{"compound": "gaseous SnHMe2⁻", "system": "singlet, anion of: hydridodimethyltin", "method": "ωB97X-D3(BJ)", "zero-point energy [eV]": 2.061}